Calculated properties

With PBEsol, we obtain for the (11-20) facet of rhombohedral InSnSb (R3m) (8.5 Å film) a density of states within about 0.2 eV of the Fermi level of 0.354 states/eV per atom.

With optB88-vdW, we obtain for a (001) slab of TaPt2 (about 8 Å thick ({11-20} on the underlying hexagonal axes)) a work function of 4.46 eV.

Calculations on the (10-10) facet of hexagonal Sc6PtSe2 (P-62m) (19.4 Å film) with r2SCAN yield a mean distance to the nearest neighbour of 2.762 Å, a distance between the film's outermost nuclei of 17.59 Å and a shortest distance between two atoms of 2.587 Å.

With SCAN, we obtain for the (100) facet of tetragonal CaAl2Se4 (I422) (14.9 Å film) an ionization potential of 6.44 eV.

With MACE-MPA-0 (machine-learned potential), we obtain for tetragonal CaNi4Ge6 (I-42m) a bulk modulus of 100 GPa.

With r2SCAN, we obtain for a neutral S vacancy (site 2 of 3) in Hg2Zn2S3Se (Pm) (32-atom cell) a calculated widest gap near the Fermi level of 1.020 eV and a calculated gap between filled and empty levels of 1.020 eV.

Calculations on the point defect Cd_{Tl} in a sheet of CaTlI3 (1 in 6) with LDA yield a net spin moment of the cell of 1 μB and a largest spin moment on one atom of 0.574 μB.

Calculations on hexagonal SrIn5 (P6/mmm) with PBEsol (remark: doubtful) yield a density of states within about 0.4 eV of the Fermi level of 0.545 states/eV per atom.

With HSE06+D3, we obtain for hexagonal SbSeCl (P63mc) a volume of 28.7 Å³ per atom.

Calculations on YMn3Al3GaO12 (R-3) with PBEsol (remark: not the ground state) yield a hole mass (harmonic mean over directions) of 2.458 m_e, a shear modulus (Hill average) of 125.8 GPa, a Young's modulus (Hill average) of 317.3 GPa, a highest zone-centre vibration of the computed cell of 677.4 cm⁻¹, a largest spin moment on one atom of 3.333 μB and an energy of mixing from YMn3Al4O12 and YMn3Ga4O12 in the Im-3 structure of 2.885 meV/atom.

With r2SCAN+D3(BJ)-ATM, we obtain for the point defect Zr_{Mg} in akimotoite (magnesium metasilicate) (1 in 8) a net spin moment of the cell of 2 μB and a largest spin moment on one atom of 0.936 μB.

With PET-OMat-S (machine-learned potential), we obtain for tetragonal Sr2Cu (I4/mcm) a volume of 35.3 Å³ per atom.